Crystal, System, Theory, Remark, "Adsorption energy for molecular (undissociated) adsorption, negative if favourable [eV]"
amorphous SiO2 with 4.1 OH/nm², "(1,3-cyclohexadiene)(methylcyclopentadienyl)iridium adsorbed on a full inhibitor layer of (dimethylamino)trimethylsilane (bound by SiMe3(NMe2) + H* → SiC3H9* + C2H7N; 2.8 per nm²), 1.45 nm² surface unit cell", rev-vdW-DF2//r²SCAN+rVV10, not checked against measurements; one patch of a glass that a learned potential made; the slab has a lower form, -0.53